Simulation summary

LDA predicts that Si5Sn in #156 ((0001)-plane biaxial strain: -2.4%) has an energy relative to the unstrained cell of 15.39 meV/atom and a mean in-plane stress, positive in tension of -4.835 GPa.